Calculated properties

According to r²SCAN+SOC, AlS2Sn in I4/mcm has a volume per atom of 23.9 Å³/atom.